1. Sn₆SSe₅(010) surface (C2/m), 18.9 Å thick film: DFT (LDA) (remark: doubtful: it includes the strain energy of another functional's geometry) surface energy 0.51 J/m²
2. dihafnium sulfide (P6₃/mmc), point defect In_Hf, 1/16 substitution: DFT-HSE06 average DOS within approximately ±0.4 eV of the Fermi level 0.271 states/eV per atom
3. Ba₄Ga₃Ge (Pmm2), point defect Ge_Ga⁰ (site 2 of 3), 32 atoms/cell: SOGGA11 average DOS within approximately ±0.4 eV of the Fermi level 0.779 states/eV per atom
4. Cd₄SnS₄Se (R3m): DFT-r2SCAN a 3.936 angstrom, lattice parameter c 48.29 angstrom
5. WPt2Cu (P4/mmm), (110) surface, 5.9 Å film: DFT (LDA) average DOS within approximately ±0.2 eV of the Fermi level 0.586 states/eV per atom
6. Sr₂Bi₂O₅ (P2₁/c), point defect V_O⁰ (site 2 of 3), 36 atoms/cell: WC calculated maximum bandgap in the neighbourhood of the Fermi energy 1.304 eV, calculated energy of the lowest unoccupied state relative to the highest occupied state 1.304 eV
7. Mg₃Hf₂TiPd₆ (Cmmm): DFT-r2SCAN average DOS within approximately ±0.4 eV of the Fermi level 0.651 states/eV per atom, maximum zone-centre vibrational frequency of the computational cell 260.6 cm-1
8. CaCo₅ (P6/mmm), point defect La_Ca, 1/6 substitution: BEEF-vdW (remark: doubtful: it includes the strain energy of another functional's geometry) energy of substitution -0.72 eV
9. Ba2As (Fm-3m), (110) surface, 10.9 Å film: DFT-HSE06 WF 2.34 eV
10. pseudolyonsite (copper(II) orthovanadate), point defect Li_Cu (site 2 of 2), 1/6 substitution: r²SCAN+rVV10 (remark: not the ground state) net spin magnetization integrated over the cell 4 μB, maximum site-projected spin moment 0.654 μB
11. TiMo₃Ge₇Si (Pm), point defect Ti_Mo⁰ (site 3 of 3), 24-atom supercell, referenced to the pure elements: DFT-PBEsol E_form -0.23 eV
12. BaCuAg₂In (I4mm): DFT-PBEsol average DOS within approximately ±0.4 eV of the Fermi level 0.497 states/eV per atom
13. CsRbAuP(010) surface (Ama2), 7.6 Å thick film: DFT (LDA) WF 0.06 eV
14. FePd₂Cu (I4/mmm): DFT-PBEsol lowest optical-branch frequency at the BZ center (negative for an imaginary mode) 142.6 cm-1
15. Hf₂PSe (R3m), point defect As_P, 25% As doping: DFT (LDA) average DOS within approximately ±0.4 eV of the Fermi level 0.569 states/eV per atom
16. distrontium stannate (P4₂/ncm), point defect Fe_Sn, 1/4 substitution: DFT-HSE06 a 5.722 angstrom, lattice parameter c 12.36 angstrom, mean dopant–neighbour distance over the 6 closest atoms 1.949 angstrom, relative variation of the volume per atom -2.554 %
17. ordered AlGaSe₂Te₀.₅S₀.₅ (P1): PET-OMat-S+D3(BJ) (machine-learned potential) G_VRH 18.59 GPa, Young's modulus (Voigt–Reuss–Hill average) 45.64 GPa, maximum zone-centre vibrational frequency of the computational cell 460.2 cm-1, mixing enthalpy with respect to Pmm2 Ga₄Se₄TeS and Pmm2 Al₄Se₄TeS 1.217 meV per atom, Poisson's ratio (Hill) 0.228, polycrystalline longitudinal sound velocity 3.598 km s⁻¹
18. Zn3Ga2Se6 (R3), S substituting for Se (site 1 of 4), 1 in 18: TASK calculated maximum bandgap in the neighbourhood of the Fermi energy 2.492 eV, calculated energy of the lowest unoccupied state relative to the highest occupied state 2.492 eV
19. Zr₂Nb₂WC₅ (Cm): DFT (LDA) average DOS within approximately ±0.4 eV of the Fermi level 0.313 states/eV per atom
20. NiAg₁₁Sn₄ (Pmm2), point defect Au_Ag (site 1 of 7), 1/22 substitution: DFT-PBEsol energy of substitution -0.17 eV
21. L12 VRh₃, point defect Nb_V, 1/8 substitution: DFT-r2SCAN average DOS within approximately ±0.4 eV of the Fermi level 0.664 states/eV per atom
22. 4H-carborundum, point defect As_Si (site 2 of 2), 1/16 substitution: DFT (LDA) energy of substitution 3.46 eV
23. LaScO3 (P21/m), (001) surface, 12.8 Å film: r²SCAN+rVV10 surface energy 0.81 J/m²
24. disilicon carbide (I4̄m2), point defect V_Si⁰ (next to 2 C), 54 atoms/cell: DFT-r2SCAN average DOS within approximately ±0.4 eV of the Fermi level 0.104 states/eV per atom